{"compound": "Mo(110) with a (2×1) array of threefold-coordinated O adatoms at a coverage of 0.5 ML", "system": "reaction Ru(tmm)(CO)3 → RuC6H6O2* + CO* (Ru(tmm)(CO)3 = tricarbonyl(trimethylenemethane)ruthenium) at a full inhibitor layer of (dimethylamino)trimethylsilane (bound by SiMe3(NMe2) → SiC3H9* + C2H6N*; 1.1 per nm²), less one molecule per cell,, 1.82 nm² periodic slab, gas held at 10 Pa", "method": "transition-state theory on r²SCAN+rVV10", "remark": "not checked against measurements; from a constrained structure, not a true saddle; the product can fall back, so it assumes a further step that takes 1 s; with estimated vibrations", "common logarithm of the net per-site reaction rate in s⁻¹ at 150 °C, competition from other reactions ignored": -5.5, "common logarithm of the net per-site reaction rate in s⁻¹ at 250 °C, competition from other reactions ignored": -7.4, "common logarithm of the net per-site reaction rate in s⁻¹ at 350 °C, competition from other reactions ignored": -8.6}
{"compound": "non-crystalline HfO₂ with 6.7 surface OH groups per square nanometer", "system": "reaction O-H* + Hf(NO3)4 → O-Hf(NO3)3* + HNO3 at a full inhibitor layer of butanethiol (bound by BuSH + OH* → C4H9S* + H2O; 3.3 per nm²), less one molecule per cell,, lateral cell area: 1.19 nm²", "method": "r²SCAN+rVV10", "remark": "an unconfirmed saddle; one patch of a glass that a learned potential made", "Bader charge of the reacting H atom at the transition state [e]": 0.64, "Bader charge of the reacting Hf atom at the transition state [e]": 2.73}
{"compound": "amorphous MoO3 with 4.1 OH per nm² (a model of molybdenum's native oxide), carrying the product of O-H* + MoO2(acac)2 → O-MoO2(acac)* + Hacac", "system": "H2 adsorbed, 1.46 nm² cell", "method": "ωB97M-V//r²SCAN+rVV10", "remark": "not checked against measurements; one patch of a glass that a learned potential made; the precursor's own reaction is doubtful", "ΔE_ads for the molecularly adsorbed state (negative = stable) [eV]": -0.10}
{"compound": "amorphous WO3 with 4.1 OH per nm² (a model of tungsten's native oxide) versus amorphous Si3N4 with 4.3 NH2 and 4.3 NH per nm²", "system": "initial uptake of bis(acetylacetonato)dioxomolybdenum with no inhibitor, gas-phase precursor at a pressure of 10 Pa", "method": "transition-state theory on optB88-vdW//r²SCAN+rVV10 (no better than guessing on published processes)", "remark": "r2SCAN+rVV10 missed its lab check on sticking probabilities; first steps on ideal surfaces, not a film's selectivity; one patch of a glass that a learned potential made; the slab has a lower form; this approach missed its lab check on selectivity; uptake on Si3N4 may be too low; uptake on oxidised W is rough", "log₁₀ of the uptake-rate ratio of oxidized W to Si₃N₄ at 150 °C": 0.0, "log₁₀ of the uptake-rate ratio of oxidized W to Si₃N₄ at 250 °C": -0.7}
{"compound": "Ru(0001) (clean surface)", "system": "reaction HfCp(NMe2)3 → Hf(C5H5)(NMe2)2* + NMe2* (HfCp(NMe2)3 = (cyclopentadienyl)tris(dimethylamido)hafnium) at a full inhibitor layer of 1-octanethiol (bound by OctSH → C8H17S* + ½ H2; 5.7 per nm²), 1.57 nm² periodic slab, gas held at 10 Pa", "method": "transition-state theory on rev-vdW-DF2//r²SCAN+rVV10", "remark": "not checked against measurements; a structure isn't fully relaxed; a surface atom is drawn up, over an unknown barrier; from a constrained structure, not a true saddle; the inhibitors move aside, over an unknown barrier; with estimated vibrations", "log10 of the rate constant from the adsorbed state in s⁻¹ at 250 °C": -68.6}
{"compound": "wz-CoO(0001) with 5.7 bridging OH nm⁻², as a model of the native oxide on cobalt", "system": "reaction O-H* + Ru(EtCp)2 → O-Ru(EtCp)* + EtCpH (Ru(EtCp)2 = bis(ethylcyclopentadienyl)ruthenium) at a full inhibitor layer of 3-hexyne (bound by hexyne + H* → C6H11*; 2.8 per nm²), less one molecule per cell,, lateral cell area: 1.40 nm²", "method": "r²SCAN+rVV10", "remark": "not checked against measurements", "apparent activation energy relative to the separated reactants [eV]": 1.94, "activation barrier from the adsorbed state [eV]": 2.87, "inhibitor-induced shift in transition-state energy (inhibited minus uninhibited surface, each at its best site) [eV]": 1.11, "reaction energy from the separated reactants to the adsorbed products [eV]": 1.07, "overall reaction energy, separated reactants to separated products [eV]": 1.57}
{"compound": "bare TiN(100) surface", "system": "tricarbonyl(cycloheptatriene)molybdenum adsorbed on a full inhibitor layer of bis(dimethylamino)dimethylsilane (bound by SiMe2(NMe2)2 → SiC4H12N* + C2H6N*; 1.1 per nm²), less one molecule per cell,, lateral cell area: 1.78 nm²", "method": "rev-vdW-DF2//r²SCAN+rVV10", "remark": "not checked against measurements", "ΔE_ads for the molecularly adsorbed state (negative = stable) [eV]": -1.59}
{"compound": "Cu(111) (clean surface)", "system": "HfI4 adsorbed on a full inhibitor layer of butylphosphonic acid (bound by BuPO3H2 → PC4H10O3* + ½ H2; 5.4 per nm²), less one molecule per cell,, 1.48 nm² periodic slab, gas held at 10 Pa", "method": "transition-state theory on r²SCAN+rVV10", "remark": "not checked against measurements; the reference layer relaxed to a lower form; with estimated vibrations", "lg θeq for molecular adsorption at 250 °C, with no reactions considered": -11.1}
{"compound": "Co(0001) (clean surface)", "system": "reaction [C5H7O2]* + CoCp(CO)2 → [C5H7O2]Co(C5H5)(CO)* + CO (CoCp(CO)2 = dicarbonyl(cyclopentadienyl)cobalt) at a full inhibitor layer of acetylacetone (enol) (bound by Hacac → C5H7O2* + ½ H2; 2.7 per nm²), less one molecule per cell,, 1.47 nm² periodic slab, gas held at 10 Pa", "method": "transition-state theory on rev-vdW-DF2//r²SCAN+rVV10", "remark": "not checked against measurements; from a constrained structure, not a true saddle; the product can fall back, so it assumes a further step that takes 1 s; with estimated vibrations", "common logarithm of the net per-site reaction rate in s⁻¹ at 150 °C, competition from other reactions ignored": -11.1, "common logarithm of the net per-site reaction rate in s⁻¹ at 250 °C, competition from other reactions ignored": -5.9, "common logarithm of the net per-site reaction rate in s⁻¹ at 350 °C, competition from other reactions ignored": -2.3}
{"compound": "hydroxylated rutile SnO₂(110) with terminal and bridging OH at 4.7 and 4.7 per nm² respectively", "system": "MoCl5 adsorbed on a full inhibitor layer of (dimethylamino)trimethylsilane (bound by SiMe3(NMe2) + H* → SiC3H9* + C2H7N; 2.3 per nm²), lateral cell area: 1.29 nm²", "method": "optB88-vdW//r²SCAN+rVV10", "remark": "not checked against measurements; sensitive to the slab's thickness", "ΔE_ads for the molecularly adsorbed state (negative = stable) [eV]": -0.50}
{"compound": "non-crystalline Si₃N₄ with 4.3 surface NH₂ and 4.3 surface NH per square nanometer", "system": "reaction Ir(MeCp)(chd) → Ir(MeCp)* + chd (Ir(MeCp)(chd) = (1,3-cyclohexadiene)(methylcyclopentadienyl)iridium), lateral cell area: 1.16 nm²", "method": "HSE06-D3(BJ)//r²SCAN+rVV10", "remark": "r2SCAN+rVV10 missed its lab check on barriers; a higher saddle may lie on the way; a lower path may exist; its edge-sharing tetrahedra may be unusually reactive; one patch of a glass that a learned potential made; the saddle covers only part of the step; the slab has a lower form", "activation barrier from the adsorbed state [eV]": 3.32, "apparent activation energy relative to the separated reactants [eV]": 2.26}
{"compound": "non-crystalline SiO₂ with 4.1 surface OH groups per square nanometer", "system": "reaction O-[C3H9Si]* + AlHMe2 → O-AlHMe* + [C3H9Si]Me (AlHMe2 = hydridodimethylaluminium) at a full inhibitor layer of (dimethylamino)trimethylsilane (bound by SiMe3(NMe2) + H* → SiC3H9* + C2H7N; 2.8 per nm²), lateral cell area: 1.45 nm²", "method": "HSE06-D3(BJ)//r²SCAN+rVV10", "remark": "not checked against measurements; one patch of a glass that a learned potential made; the slab has a lower form", "apparent activation energy relative to the separated reactants [eV]": 0.57, "activation barrier from the adsorbed state [eV]": 1.27, "reaction energy from the separated reactants to the adsorbed products [eV]": -0.65, "overall reaction energy, separated reactants to separated products [eV]": -1.08}
{"compound": "bare NiAl(110) surface", "system": "reaction [C6H6N]* + Ru(EtCp)2 → EtCp* + [C6H6N]Ru(EtCp) (Ru(EtCp)2 = bis(ethylcyclopentadienyl)ruthenium) at a full inhibitor layer of aniline (bound by aniline → C6H6N* + ½ H2; 4.3 per nm²), less one molecule per cell,, lateral cell area: 0.92 nm²", "method": "rev-vdW-DF2//r²SCAN+rVV10", "remark": "not checked against measurements; a higher saddle may lie on the way; a lower path may exist; crowded by its periodic images; from a constrained structure, not a true saddle", "activation barrier from the adsorbed state [eV]": 4.07}
{"compound": "hydroxylated monoclinic ZrO2(-111), with 4.5 bridging OH per nm²", "system": "reaction MoCl5 → MoCl4* + Cl* at a full inhibitor layer of ethanol (bound by EtOH + OH* → C2H5O* + H2O; 4.5 per nm²), 1.33 nm² cell", "method": "r²SCAN+rVV10", "remark": "not checked against measurements; in the adsorbed product the ligand only bridges to the surface", "reaction energy from the separated reactants to the adsorbed products [eV]": -1.18}
{"compound": "W(110) (clean surface)", "system": "reaction MoO2Br2 → MoO2Br* + Br* at a full inhibitor layer of (dimethylamino)trimethylsilane (bound by SiMe3(NMe2) → SiC5H14N* + ½ H2; 2.0 per nm²), lateral cell area: 1.48 nm²", "method": "optB88-vdW//r²SCAN+rVV10", "remark": "not checked against measurements", "reaction energy from the separated reactants to the adsorbed products [eV]": -3.71}
{"compound": "amorphous WO₃ with an OH density of 4.1 nm⁻², as a model of native W oxide", "system": "reaction [C4H9O3P]H* + MoO2Cl2 → [C4H9O3P]MoO2Cl* + HCl at a full inhibitor layer of butylphosphonic acid (bound by BuPO3H2 + OH* → PC4H10O3* + H2O; 1.4 per nm²), lateral cell area: 1.46 nm²", "method": "HSE06-D3(BJ)//r²SCAN+rVV10", "remark": "not checked against measurements; one patch of a glass that a learned potential made", "apparent activation energy relative to the separated reactants [eV]": -0.23, "activation barrier from the adsorbed state [eV]": 0.59, "reaction energy from the separated reactants to the adsorbed products [eV]": -0.52, "overall reaction energy, separated reactants to separated products [eV]": -0.25}
{"compound": "bare Si-Co-Si-terminated CoSi₂(111) surface", "system": "HfCl4 adsorbed on a full inhibitor layer of aniline (bound by aniline → C6H6N* + H*; 3.6 per nm²), lateral cell area: 1.10 nm²", "method": "transition-state theory on r²SCAN+rVV10", "remark": "not checked against measurements; with estimated vibrations", "activation energy for molecular desorption from the Arrhenius equation at 250 °C [eV]": 0.59, "log10 of the pre-exponential factor for molecular desorption in s⁻¹ at 250 °C": 16.9, "log10 k_des (k_des in s⁻¹) for desorption of the intact molecule at 150 °C": 9.9, "log10 k_des (k_des in s⁻¹) for desorption of the intact molecule at 250 °C": 11.3, "log10 k_des (k_des in s⁻¹) for desorption of the intact molecule at 350 °C": 12.2}
{"compound": "disordered RuO2 layer on Ru(0001), with 3.8 OH per nm² (a model of ruthenium's native oxide)", "system": "reaction [C4H9S]* + Hf(NMe2)4 → NMe2* + [C4H9S]Hf(NMe2)3 (Hf(NMe2)4 = tetrakis(dimethylamido)hafnium) at a full inhibitor layer of butanethiol (bound by BuSH + OH* → C4H9S* + H2O; 3.8 per nm²), 1.57 nm² cell, gas at 10 Pa", "method": "transition-state theory on optB88-vdW//r²SCAN+rVV10", "remark": "not checked against measurements; from a constrained structure, not a true saddle; its electronic state is in doubt; one patch of a glass that a learned potential made; with estimated vibrations", "activation energy of the reaction from the adsorbed state, from the local Arrhenius slope at 250 °C [eV]": 1.55, "log10 of the rate constant from the adsorbed state in s⁻¹ at 250 °C": -4.9, "log10 of the reactive sticking probability at 250 °C": -14.1}
{"compound": "amorphous Al₂O₃ carrying chemisorbed O-Mo(PhEt)(PhEt·H)* (from Mo(PhEt)2 + O-H*, H added to one PhEt), 7.2 OH per nm²", "system": "reaction Mo(PhEt)(PhEt·H)* + H2 → Mo(PhEt·H)(H2)* + PhEt, 2.22 nm² periodic slab, gas held at 10 Pa", "method": "transition-state theory on rev-vdW-DF2//r²SCAN+rVV10", "remark": "not checked against measurements; a lower path may exist; one patch of a glass that a learned potential made; the slab has a lower form; with estimated vibrations", "log10 of the rate constant from the adsorbed state in s⁻¹ at 250 °C": -0.3}
{"compound": "Si(100)-(2×1), with one H on each dimer atom, carrying the product of Si-H* + MoO2Cl2 → Si-MoO2Cl* + HCl (with one of its O inserted into a bond of the surface)", "system": "reaction MoOCl(μ-O)* + H2 → MoHO(μ-O)* + HCl, lateral cell area: 1.18 nm²", "method": "HSE06-D3(BJ)//r²SCAN+rVV10", "remark": "not checked against measurements; a structure isn't fully relaxed; the precursor's own reaction is doubtful", "reaction energy from the separated reactants to the adsorbed products [eV]": 0.88, "overall reaction energy, separated reactants to separated products [eV]": 1.43}
{"compound": "Si₀.₅Ge₀.₅(100)-(2×1):H (1 H per dimer atom)", "system": "reaction Si-H* + HfCp(NMe2)3 → Si-NMe2* + HfH(C5H5)(NMe2)2 (HfCp(NMe2)3 = (cyclopentadienyl)tris(dimethylamido)hafnium), 1.22 nm² periodic slab, gas held at 10 Pa", "method": "transition-state theory on ωB97M-V//r²SCAN+rVV10", "remark": "r2SCAN+rVV10 missed its lab check on sticking probabilities; one random arrangement of the alloy; with estimated vibrations", "common logarithm of the net per-site reaction rate in s⁻¹ at 150 °C, competition from other reactions ignored": -5.5, "common logarithm of the net per-site reaction rate in s⁻¹ at 250 °C, competition from other reactions ignored": -5.0, "common logarithm of the net per-site reaction rate in s⁻¹ at 350 °C, competition from other reactions ignored": -4.6, "common logarithm of the net per-site reaction rate in s⁻¹ at 450 °C, competition from other reactions ignored": -4.2}
{"compound": "Ta(110) (clean surface)", "system": "MoCl5 adsorbed on a full inhibitor layer of aniline (bound by aniline → C6H6N* + ½ H2; 2.4 per nm²), lateral cell area: 1.23 nm²", "method": "optB88-vdW//r²SCAN+rVV10", "remark": "not checked against measurements; the adsorbed precursor is ionized, so this holds only at about one per cell", "ΔE_ads for the molecularly adsorbed state (negative = stable) [eV]": -2.27}
{"compound": "clean distorted cubic-phase TaN(100)", "system": "reaction [C4H9O3P]H* + MoCl5 → [C4H9O3P]MoCl4* + HCl at a full inhibitor layer of butylphosphonic acid (bound by BuPO3H2 → PC4H10O3* + ½ H2; 5.2 per nm²), less one molecule per cell,, 1.54 nm² periodic slab, gas held at 10 Pa", "method": "transition-state theory on rev-vdW-DF2//r²SCAN+rVV10", "remark": "not checked against measurements; a structure isn't fully relaxed; an upper limit; each molecule is taken to wait as the bound ion; from a constrained structure, not a true saddle; the adsorbed precursor is ionized, so this holds only at about one per cell; the ideal slab's distortion is peculiar to this cell; the reference layer relaxed to a lower form; the true top may be higher; with estimated vibrations", "log10 of the rate constant from the adsorbed state in s⁻¹ at 400 °C": -9.3}
{"compound": "Rh(111) (clean surface)", "system": "MoF6 adsorbed, lateral cell area: 0.99 nm²", "method": "RPBE//r²SCAN+rVV10", "remark": "not checked against measurements; its electronic state is in doubt; r2SCAN+rVV10's magnetism here may be an artefact", "ΔE_ads for the molecularly adsorbed state (negative = stable) [eV]": 0.04}